Calculated properties

## KTaO3 (perovskite, 8 f.u. cell, 4 Na in place of K), a single unstressed quasi-random cell
LDA results
remark: not checked against measurements
E_form from 0.5 perovskite-type KTaO3 and 0.5 perovskite-type NaTaO3: 69.2 meV per formula unit